Within rev-vdW-DF2//r2SCAN+rVV10, the reaction H* + H* → H2(g) (recombinative desorption) at two bonded surface atoms (Sc-H and N-H) on GaN (10-10) surface, otherwise clean (surface cell area 1.32 nm²) (remark: not checked against measurements) is found to have a reaction energy (to the separated products) of 0.66 eV, a reaction energy (to the adsorbed products, before desorption) of 0.41 eV and a desorption energy of the gaseous product of 0.25 eV.

the dissociation of adsorbed AlH(CH3)2 into adsorbed AlH(CH3) and CH3 on mixed Al/Ir-terminated IrAl(110) precovered with 3.9 aluminum atoms per nm² (1.02 nm² surface supercell) was studied in r2SCAN+rVV10//rev-vdW-DF2 (remark: this method puts whole depositions too far uphill; it may split as it lands; an adsorbed state may be short-lived), where its reaction energy (each species adsorbed separately) equals -1.37 eV.